Crystal	Symmetry	System	Theory	Result
SeO₂ (selenium(IV) oxide)	Pmc2₁	+2% biaxial (001) strain at constant perpendicular cell length	PET-OMAD-S+D3(BJ) (machine-learned potential)	elastic strain energy 3.240 meV atom⁻¹; average in-plane normal stress (+ tensile, − compressive) 1.802 GPa
Re₂Cr intermetallic	P-3m1	-1.2% (10-10) biaxial strain	DFT (LDA)	near-Fermi-level density of states (DOS, window half-width ≈ 0.2 eV) 1.074 states/eV per atom; elastic strain energy 6.861 meV atom⁻¹; average in-plane normal stress (+ tensile, − compressive) -7.034 GPa